Computed values

monoclinic Sc3In2Al3N8 (C2/m, No. 12), +2.25% shear strain between [100] and [010] by PBEsol -> mean distance to the closest neighbouring atom 2.106 Å, minimum first-shell distance around N 2.021 Å, maximum first-shell bond length around nitrogen 2.366 Å
hexagonal Cu6ZnGe (P-6m2, No. 187), +1.6% biaxial strain in the (0001) plane, other dimensions held by PBEsol -> mean distance to the closest neighbouring atom 2.581 Å, minimum first-shell distance around Ge 2.595 Å, maximum first-shell bond length around germanium 2.620 Å
α-Si3N4, -2.4% biaxial strain in the (0001) plane, other dimensions held by PBEsol -> mean distance to the closest neighbouring atom 1.708 Å, minimum first-shell distance around Si 1.702 Å, maximum first-shell bond length around silicon 1.730 Å
orthorhombic TiVMn2B2 (Fmm2, No. 42), +1.5% shear strain between [010] and [100] by PBEsol -> mean distance to the closest neighbouring atom 2.185 Å, minimum first-shell distance around V 2.221 Å, maximum first-shell bond length around vanadium 2.812 Å
BaPbSn2O6 (I-42m), +3% biaxial strain in the (001) plane, other dimensions held by PBE -> mean distance to the closest neighbouring atom 2.258 Å, minimum first-shell distance around O 2.102 Å, maximum first-shell bond length around oxygen 2.153 Å
Sc2As2SeS3Te2, ultrathin sheet by PBEsol -> mean distance to the closest neighbouring atom 2.502 Å, distance between the outermost atomic planes 6.637 Å, unit-cell parameter a 7.685 Å, b lattice parameter 13.30 Å
rutile GeO2, on the lattice of VO2 by PBEsol -> mean distance to the closest neighbouring atom 1.865 Å, avg. NN distance at the Ge site (6 neighbors) 1.902 Å
tetragonal Ga2NAs (P-4m2, No. 115), +2.25% shear strain between [001] and [110] by PBE -> mean distance to the closest neighbouring atom 2.161 Å, minimum first-shell distance around Ga 2.085 Å, maximum first-shell bond length around gallium 2.094 Å
rhombohedral Hf2IrAgSn2 (R3m, No. 160), +1.6% uniaxial strain along [1-100], other dimensions held by LDA -> mean distance to the closest neighbouring atom 2.681 Å, minimum first-shell distance around Sn 2.704 Å, maximum first-shell bond length around tin 3.159 Å
Cd6S3Se2Te (Cm), +1% uniaxial strain along [100], other dimensions held by LDA -> mean distance to the closest neighbouring atom 2.550 Å, minimum first-shell distance around Cd 2.496 Å, maximum first-shell bond length around cadmium 2.762 Å
rhombohedral Li2VNbO6 (R-3, No. 148), on the lattice of Li2TaNbO6 by LDA -> mean distance to the closest neighbouring atom 1.930 Å, avg. NN distance at the V site (6 neighbors) 1.881 Å
RuTiSi4 (R-3m), on the lattice of RuCoSi4 by PBEsol -> mean distance to the closest neighbouring atom 2.330 Å, avg. NN distance at the Ti site (8 neighbors) 2.428 Å
rhombohedral InSbSeTe2 (R3m, No. 160), -4.5% biaxial strain in the (0001) plane, other dimensions held by PBE+D3(BJ) -> mean distance to the closest neighbouring atom 2.876 Å, minimum first-shell distance around In 2.844 Å, maximum first-shell bond length around indium 2.846 Å
cubic TiNbRu4 (F-43m, No. 216), on the lattice of TiNbCo4 by LDA -> mean distance to the closest neighbouring atom 2.438 Å, avg. NN distance at the Ru site (6 neighbors) 2.309 Å
monoclinic HfZrSe2Te2 (P2/m, No. 10), on the lattice of HfPtSe2Te2 by r²SCAN -> mean distance to the closest neighbouring atom 2.718 Å, avg. NN distance at the Zr site (6 neighbors) 2.745 Å
orthorhombic InGaSeTe (Fmmm, No. 69), +2.25% biaxial strain in the (001) plane, other dimensions held by r²SCAN -> mean distance to the closest neighbouring atom 2.731 Å, minimum first-shell distance around Ga 2.445 Å, maximum first-shell bond length around gallium 2.666 Å
hexagonal Ag3Ni2In (P-6m2, No. 187), +2% biaxial strain in the (0001) plane, other dimensions held by r²SCAN -> mean distance to the closest neighbouring atom 2.711 Å, minimum first-shell distance around In 2.645 Å, maximum first-shell bond length around indium 2.958 Å
Li3Ti2Ir3B (R3m), on the lattice of Li3Zr2Ir3B by PBEsol -> mean distance to the closest neighbouring atom 2.198 Å, mean distance between the Ti site and its first-shell neighbors 2.825 Å
rhombohedral InGaNAs (R3m, No. 160), +2% biaxial strain in the (11-20) plane, other dimensions held by LDA -> mean distance to the closest neighbouring atom 2.245 Å, minimum first-shell distance around As 2.542 Å, maximum first-shell bond length around arsenic 2.554 Å
Y5Bi3 (P63/mcm), on the lattice of Y5Sb3 by PBEsol -> mean distance to the closest neighbouring atom 3.050 Å, avg. NN distance at the Bi site (11 neighbors) 3.270 Å
TiV2NbO8 (Cmmm), +2.4% biaxial strain in the (100) plane, other dimensions held by r²SCAN -> mean distance to the closest neighbouring atom 1.976 Å, minimum first-shell distance around Ti 1.966 Å, maximum first-shell bond length around titanium 1.991 Å
WO3 (P4/nmm), -4.5% biaxial strain in the (110) plane, other dimensions held by PBE -> mean distance to the closest neighbouring atom 1.816 Å, minimum first-shell distance around O 1.760 Å, maximum first-shell bond length around oxygen 1.914 Å
Zn3As2 (Pn-3m), on the lattice of Zn3P2 by PBEsol -> mean distance to the closest neighbouring atom 2.434 Å, avg. NN distance at the As site (6 neighbors) 2.434 Å
graphite (C) (P63/mmc), +2.25% shear strain between [1-100] and [11-20] by rVV10 -> mean distance to the closest neighbouring atom 1.416 Å, minimum first-shell distance around C 1.416 Å, maximum first-shell bond length around carbon 1.436 Å